DFT results

amorphous InGaZnO4 of low density (5.24 g/cm³), O atom (bonded to 1 In, 1 Ga and 1 Zn; 2.86 Å from the defect) at interstitial H (charge -1; as H on metal; nearest metals Zn at 1.7 Å, Zn at 1.8 Å, In at 3.1 Å, In at 3.4 Å and Zn at 3.7 Å)
functional: HSE06 on r²SCAN geometries
remark: such values missed their lab check; a learned potential made the glass; the structure isn't a minimum in HSE06; usually not the lowest form at this charge; includes a lasting rearrangement of the glass
¹⁷O quadrupolar coupling constant C_Q: 4.77 MHz